Calculated properties

crystal & symmetry & method & maximum local magnetic moment [μB] & net magnetization [T] & Fermi-level spin polarization magnitude [%] & FM stabilisation energy against the most favourable competing order [meV per magnetic atom] \\
\hline
Al$_2$Ni$_3$Co & P$\bar{3}$m1, No. 164 & r2SCAN & 1.36 & 0.00 & 0.0 & -20 \\